{"compound": "monoclinic HfO2", "space_group": "P21/c", "system": "vacancy of O, on the O site with 3 Hf neighbours at a mean 2.08 Å, net spin 0 μB at charge +2 and 1 μB at charge +1", "method": "HISS", "remark": "the host also self-traps holes; such barriers missed their lab check, and real ones can be far lower", "classical hole capture barrier at charge +1 from the configuration coordinate diagram [eV]": 1.86, "nonradiative hole capture barrier in the Marcus approximation, charge state +1 before capture [eV]": 1.55}